Simulation summary

r2SCAN on r2SCAN+rVV10 geometries run on amorphous phase of SiO2, reaction Si-O + HF → Si-F + H-O of one molecule with one Si-O bond, local geometry of one site selected for a low transition state: Si–O 1.63 Å, Si–O–Si 125°, 4 O nearest neighbours at the attacked Si, 2 Si at the leaving O (remark: barely checked against measurements; a learned potential made the glass; probably about 0.2 eV too low, to judge by coupled cluster on molecules) finished: TS energy (relative to the isolated molecule and bare glass) = 0.57 eV, activation energy relative to the molecule's lowest-energy state next to the bond = 0.89 eV
rev-vdW-DF2//r2SCAN+rVV10 run on clean W(110), reaction Hf(OtBu)4 → C16H35HfO4* + H* (by C-H scission; Hf(OtBu)4 = tetrakis(tert-butoxo)hafnium) at a full inhibitor layer of trimethoxy(propyl)silane (bound by Si(nPr)(OMe)3 → SiC5H13O2* + CH2O* + ½ H2; 2.0 per nm²), 1.48 nm² of surface per supercell (remark: not checked against measurements; an unconfirmed saddle; the inhibitors move aside, over an unknown barrier) finished: ETS relative to the separated reactants = 1.22 eV, activation energy from the adsorbed state = 2.12 eV, ΔETS, inhibited minus uninhibited surface, each at its best site = 3.44 eV
r2SCAN+rVV10 run on clean TiN(100), reaction Ru(EtCp)(dmpd) → Ru(dmpd)* + EtCp* (Ru(EtCp)(dmpd) = (2,4-dimethylpentadienyl)(ethylcyclopentadienyl)ruthenium) at a full inhibitor layer of butanethiol (bound by BuSH → C4H9S* + ½ H2; 5.6 per nm²), 1.78 nm² of surface per supercell (remark: not checked against measurements; a structure isn't fully relaxed; a surface atom is drawn up, over an unknown barrier; from a constrained structure, not a true saddle; its electronic state is in doubt; the inhibitors move aside, over an unknown barrier; the reference layer relaxed to a lower form) finished: ETS relative to the separated reactants = 7.40 eV, activation energy from the adsorbed state = 7.86 eV, ΔETS, inhibited minus uninhibited surface, each at its best site = 7.13 eV
optB88-vdW//r2SCAN+rVV10 run on bare Ru(0001), reaction Hf(NMe2)4 → C8H23HfN4* + H* (by C-H scission; Hf(NMe2)4 = tetrakis(dimethylamido)hafnium) at a full inhibitor layer of isopropanol (bound by iPrOH → C3H7O* + ½ H2; 3.8 per nm²), 1.57 nm² cell (remark: not checked against measurements; an unconfirmed saddle; the inhibitors move aside, over an unknown barrier) finished: ETS relative to the separated reactants = 0.52 eV, activation energy from the adsorbed state = 1.30 eV, ΔETS, inhibited minus uninhibited surface, each at its best site = 3.25 eV